DFT results

* KNaZnCl4 (space group No. 11): r2SCAN+rVV10 me* 0.45 m_0